PBEsol on HSE06 geometries run on alpha-quartz SiO2 (P3221), Ge on Si's site next to P on Si's site, charge 0, spin 1/2, about C1 symmetry, nucleus: O with 1 Si at 1.60 Å and 1 Ge at 1.78 Å, 1.78 Å from the atom with the most spin, the lower in isotropic coupling's size of 2 such (remark: this charge is never the stable one) finished: ¹⁷O isotropic hyperfine coupling constant = -70.3 MHz, ¹⁷O dipolar hyperfine coupling T (A∥ = a_iso + 2T) = -7.81 MHz, C_Q(¹⁷O) = -5.87 MHz, N↑ − N↓ in the atom's Voronoi cell = 0.051 electrons